DFT results

[PBEsol on HSE06 geometries] α-Al2O3 [R-3c], C on Al's site next to Zn on Al's site, charge +1, spin 1/2, about C1 symmetry, nucleus: O with 4 Al at 1.84 to 1.98 Å, 2.63 Å from the atom with the most spin: a_iso(¹⁷O) = 0.40 MHz, axial component of the ¹⁷O hyperfine tensor, (A∥ − A_iso)/2 = -2.86 MHz, ¹⁷O quadrupole coupling constant = 2.01 MHz, spin density integrated over the atom's Voronoi cell = 0.015 electrons
[PBEsol on HSE06 geometries] monoclinic HfO2, Pd_{Hf}, charge +1, spin 1/2, about C1 symmetry, nucleus: O with 1 Pd at 1.97 Å and 3 Hf at 2.16 to 2.30 Å, 3.97 Å from the atom with the most spin: a_iso(¹⁷O) = 2.11 MHz, axial component of the ¹⁷O hyperfine tensor, (A∥ − A_iso)/2 = 3.18 MHz, ¹⁷O quadrupole coupling constant = -6.10 MHz, spin density integrated over the atom's Voronoi cell = 0.013 electrons
[DD-PBE0 on HSE06 geometries] m-ZrO2, Ir_{Zr}, charge +2, spin 3/2, about C1 symmetry, nucleus: O with 1 Ir at 1.93 Å and 2 Zr at 2.14 Å, 1.93 Å from the atom with the most spin: a_iso(¹⁷O) = -4.08 MHz, axial component of the ¹⁷O hyperfine tensor, (A∥ − A_iso)/2 = -5.47 MHz, ¹⁷O quadrupole coupling constant = -5.30 MHz, spin density integrated over the atom's Voronoi cell = 0.124 electrons